First-principles data

Formula & Symmetry & System & Theory & Result \\
\hline
monoclinic B2TeO5 & C2, #5 & - & r2SCAN meta-GGA & E_form -1.95 eV per atom \\
triclinic WICl & P-1, #2 & - & r2SCAN+rVV10 & total magnetic moment per atom 0.00 μB/atom \\
rhombohedral Li2Ni3RuO8 & R-3, #148 & - & r2SCAN+U & maximum local moment m_max 1.52 μ_B; spontaneous magnetization 0.33 T; energy gain of the FM state over the most stable alternative spin configuration -1 meV per magnetic atom \\
monoclinic KNa2Au3Se3 & P21/m, #11 & - & r2SCAN+rVV10 & volume per atom 25.4 Å3/atom \\
hexagonal ScNiAs & P63mc, #186 & - & r2SCAN meta-GGA & total magnetic moment per atom 0.00 μB/atom \\
monoclinic Rh2MoO6 & P2, #3 & - & r2SCAN meta-GGA & calculated energy band gap 0.19 eV \\
tetragonal NaIr2As2 & I4/mmm, #139 & - & r2SCAN meta-GGA & total magnetic moment per atom 0.00 μB/atom \\
cubic Co3CdN & Pm-3m, #221 & - & r2SCAN meta-GGA & density ρ 9.02 g/cc; formation energy ΔEcp relative to the most competing phases 77 meV atom⁻¹; cohesive energy of the solid 3.93 eV per atom; DOS(EF) 0.55 per eV per atom \\
rhombohedral K3FeF6 & R-3, #148 & - & r2SCAN+U & E_form -2.94 eV per atom \\
parkerite-type Rh3Bi2Se2 & - & - & r2SCAN meta-GGA & volume per atom 21.2 Å3/atom \\
Fe5Si2P & I4/mcm & - & r2SCAN meta-GGA & total magnetic moment per atom 1.30 μB/atom \\
tetragonal MgIn2F4 & I4/mmm, #139 & - & HSE06 hybrid DFT & calculated energy band gap 3.38 eV \\
monoclinic K2SnGe2O7 & C2/c, #15 & gap: HSE06, wavelength: 589, thickness: 500 & r2SCAN with independent particles and HSE06's gap, at 589 nm & real part of the refractive index at 589 nm (provided the direct gap exceeds the photon energy) 1.76; birefringence at 589 nm (if below the direct band gap) 0.030 \\
monoclinic PbNbS3 & Pc, #7 & - & r2SCAN meta-GGA & S p-orbital weight at the Fermi level EF 57 % \\
orthorhombic RbFeZnP2 & Cccm, #66 & - & r2SCAN meta-GGA & E_form -0.50 eV per atom \\
tetragonal Mn2RuGe & P4/mmm, #123 & - & r2SCAN meta-GGA & volume per atom 13.8 Å3/atom \\